First-principles data

adsorbed Al(CH₃)₂Cl on NiAl(110) (mixed Al/Ni termination, 22.4 Ni/nm² preadsorbed), surface cell area 0.94 nm²
functional: optB88-vdW//rev-vdW-DF2
remark: the same calculation in rev-vdW-DF2 missed its lab check on clean surfaces; the surface itself rearranges; the program warned about an electronic state; the layer rearranges into a higher form than its reference, and a lower one may exist
binding energy to the surface (negative if bound): -2.47 eV
adsorption energy difference from the bare surface (positive if weaker): -1.26 eV